At the PBEsol level, the (110) surface of 3C-SiC (space group F-43m) (15.4 Å film, hydrogen-capped) shows an electron affinity of 3.50 eV.